crystal & symmetry & system & method & result & measured \\
\hline
hexagonal Ba$_2$CaBr$_6$ & P$\bar{6}$2m & - & r2SCAN+rVV10 & volumetric mass density 4.78 g/cm3 & - \\
Rh6PbSbAs3 & P-6m2, #187 & - & DFT (r2SCAN) & volumetric mass density 10.81 g/cm3; energy relative to competing phases 54 meV per atom; cohesive energy (E$_{coh}$) 4.67 eV/atom; DOS at the Fermi level 0.46 per eV per atom & - \\
hexagonal LiThB & P$\bar{6}$2m & - & DFT-PBE & volumetric mass density 7.99 g/cm3; energy relative to competing phases 322 meV per atom; cohesive energy (E$_{coh}$) 4.65 eV/atom; DOS at the Fermi level 0.42 per eV per atom & - \\
Y2IrPtP2 & P-6m2 & no spin & DFT (r2SCAN) & volumetric mass density 9.16 g/cm3; DOS at the Fermi level 0.485 per eV per atom & - \\
hexagonal Hf$_3$Mo$_3$GeAs$_2$ & P$\bar{6}$2m & - & DFT (r2SCAN) & volumetric mass density 11.42 g/cm3; energy relative to competing phases 38 meV per atom; cohesive energy (E$_{coh}$) 5.74 eV/atom; DOS at the Fermi level 0.57 per eV per atom & - \\
RbCaAs & P4/nmm & - & r2SCAN+rVV10 & volumetric mass density 3.23 g/cm3; energy relative to competing phases -90 meV per atom; cohesive energy (E$_{coh}$) 3.08 eV/atom & - \\
monoclinic YCBr & C2/m & - & DFT-PBE & volumetric mass density 4.16 g/cm3; energy relative to competing phases 2 meV per atom; cohesive energy (E$_{coh}$) 5.58 eV/atom; DOS at the Fermi level 0.29 per eV per atom & - \\
rhombohedral CsTaF$_6$ & R3 & treated as non-magnetic & DFT (r2SCAN) & volumetric mass density 4.56 g/cm3; cohesive energy (E$_{coh}$) 5.26 eV/atom & - \\
orthorhombic SrBeSi$_2$ & Cmcm & - & vdW-DF-cx & volumetric mass density 3.49 g/cm3; DOS at the Fermi level 0.21 per eV per atom & - \\
tetragonal ZrNb$_6$Zn & P4mm & - & DFT (r2SCAN) & volumetric mass density 8.18 g/cm3; DOS at the Fermi level 1.131 per eV per atom & - \\
orthorhombic Pb$_2$SiSe$_4$ & Pnma & - & r2SCAN+rVV10 & volumetric mass density 6.47 g/cm3; energy relative to competing phases 61 meV per atom; cohesive energy (E$_{coh}$) 3.67 eV/atom & - \\
K5Ti3O6F5 & P21/m & - & r2SCAN+rVV10 & volumetric mass density 3.27 g/cm3; energy relative to competing phases 20 meV per atom; cohesive energy (E$_{coh}$) 5.31 eV/atom & - \\
tetragonal Bi$_2$HgSn$_2$F$_4$ & I4/mmm & - & DFT (r2SCAN) & volumetric mass density 6.88 g/cm3; energy relative to competing phases 148 meV per atom; cohesive energy (E$_{coh}$) 3.13 eV/atom; DOS at the Fermi level 0.07 per eV per atom & - \\
CsSb & I4/mmm & - & r2SCAN+rVV10 & volumetric mass density 5.05 g/cm3; energy relative to competing phases 18 meV per atom; cohesive energy (E$_{coh}$) 2.39 eV/atom; DOS at the Fermi level 0.61 per eV per atom & CsSb (P212121): density 4.58 g/cm³ (X-ray) \\
Ca5Ga6As2 & R-3m & - & DFT (r2SCAN) & volumetric mass density 4.35 g/cm3; energy relative to competing phases -9 meV per atom; cohesive energy (E$_{coh}$) 3.40 eV/atom; DOS at the Fermi level 0.07 per eV per atom & - \\
orthorhombic K$_2$Ag$_2$SnSe$_4$ & C222 & - & r2SCAN+rVV10 & volumetric mass density 4.65 g/cm3; energy relative to competing phases 82 meV per atom; cohesive energy (E$_{coh}$) 3.16 eV/atom & K2Ag2SnSe4 (monoclinic): density 4.845 g/cm³ (single crystal, X-ray density) \\
tetragonal LaZnGeO & P4/nmm & - & DFT (r2SCAN) & volumetric mass density 6.35 g/cm3; energy relative to competing phases 35 meV per atom; cohesive energy (E$_{coh}$) 4.78 eV/atom; DOS at the Fermi level 0.31 per eV per atom & - \\
Th2RhSi3 & Imm2 & - & DFT (r2SCAN) & volumetric mass density 8.77 g/cm3; energy relative to competing phases 34 meV per atom; cohesive energy (E$_{coh}$) 6.19 eV/atom; DOS at the Fermi level 0.43 per eV per atom & - \\
Zr2Te3I & P3m1 & - & rev-vdW-DF2 & volumetric mass density 6.33 g/cm3; energy relative to competing phases 34 meV per atom; DOS at the Fermi level 0.51 per eV per atom & - \\
L12 MgAg3 & Pm-3m & - & DFT (r2SCAN) & volumetric mass density 8.27 g/cm3; energy relative to competing phases 5 meV per atom; cohesive energy (E$_{coh}$) 2.70 eV/atom; DOS at the Fermi level 0.28 per eV per atom & - \\
cubic Mg$_2$RhH$_6$ & Fm$\bar{3}$m & - & DFT-PBE & volumetric mass density 3.62 g/cm3; energy relative to competing phases 65 meV per atom; cohesive energy (E$_{coh}$) 2.70 eV/atom; DOS at the Fermi level 0.24 per eV per atom & - \\
HfS2 & R-3m & - & DFT (r2SCAN) & volumetric mass density 5.56 g/cm3; energy relative to competing phases -93 meV per atom; cohesive energy (E$_{coh}$) 5.89 eV/atom & HfS2 (hexagonal, P-3m1): density 6.03 g/cm³ (theoretical density) \\
V3Sn & Cmcm & - & DFT (r2SCAN) & volumetric mass density 7.20 g/cm3; energy relative to competing phases 52 meV per atom; cohesive energy (E$_{coh}$) 4.41 eV/atom; DOS at the Fermi level 0.76 per eV per atom & - \\
monoclinic TiGeTe$_6$ & C2/m & - & r2SCAN+rVV10 & volumetric mass density 6.18 g/cm3; energy relative to competing phases -13 meV per atom; cohesive energy (E$_{coh}$) 3.34 eV/atom & TiGeTe6 (monoclinic): density 6.39 g/cm³ (single crystal, 113 K, X-ray density) \\
rhombohedral Ti$_2$PTe$_2$ & R$\bar{3}$m & - & DFT (r2SCAN) & volumetric mass density 5.52 g/cm3; energy relative to competing phases -9 meV per atom; cohesive energy (E$_{coh}$) 4.49 eV/atom; DOS at the Fermi level 0.39 per eV per atom & - \\
monoclinic Ga$_2$SnI$_4$ & C2/m & - & r2SCAN+rVV10 & volumetric mass density 4.83 g/cm3; energy relative to competing phases 91 meV per atom; cohesive energy (E$_{coh}$) 2.56 eV/atom & - \\
Cs2LiVS4 & Fddd & - & DFT (r2SCAN) & volumetric mass density 3.00 g/cm3; cohesive energy (E$_{coh}$) 3.85 eV/atom & - \\
La2CF & R-3m & - & DFT (r2SCAN) & volumetric mass density 5.74 g/cm3; energy relative to competing phases 22 meV per atom; cohesive energy (E$_{coh}$) 5.74 eV/atom; DOS at the Fermi level 0.39 per eV per atom & - \\
orthorhombic TaO(AsO$_4$) & Pnma & - & DFT-PBEsol & volumetric mass density 5.66 g/cm3 & - \\
orthorhombic ZrBr$_4$ & Cmmm & - & r2SCAN+rVV10 & volumetric mass density 4.34 g/cm3; energy relative to competing phases 61 meV per atom; cohesive energy (E$_{coh}$) 3.90 eV/atom & ZrBr4 (Pa-3): density 3.98 g/cm³, cohesive energy 3.75 eV per atom (heats of formation) \\
tetragonal LiPdH$_2$ & P4/mmm & - & DFT (r2SCAN) & volumetric mass density 6.13 g/cm3; cohesive energy (E$_{coh}$) 2.94 eV/atom; DOS at the Fermi level 0.185 per eV per atom & - \\
rocksalt AgBr & Fm$\bar{3}$m & - & DFT (r2SCAN) & volumetric mass density 6.45 g/cm3; energy relative to competing phases -54 meV per atom & density 6.47 g/cm³ (face centered cubic) \\